Simulation summary

compound & symmetry & system & functional & remark & ²⁹Si isotropic hf coupling (A$_{xx}$ + A$_{yy}$ + A$_{zz}$)/3 [MHz] & anisotropic ²⁹Si hyperfine constant b (A∥ = a + 2b) [MHz] \\
\hline
4H-SiC & - & complex formed by vanadium incorporated on the Si sublattice and H at an interstitial site, 4H polytype, charge 0, spin 1, on the quasi-cubic site of Si, about Cs symmetry, nucleus: Si with 4 C at 1.84 to 1.90 Å, 3.15 Å from the atom with the most spin, mean of 2 alike & PBEsol on HSE06 geometries & the isotropic part lacks core polarization & -7.43 & -0.54 \\
diamond cubic Si & Fd-3m & Au on Si's site next to Sn on Si's site, charge 0, spin 1/2, about Cs symmetry, nucleus: Si with 4 Si at 2.36 to 2.37 Å, 3.82 Å from the atom with the most spin, mean of 2 alike & DD-PBE0 on HSE06 geometries & the isotropic part lacks core polarization & -10.8 & -2.49 \\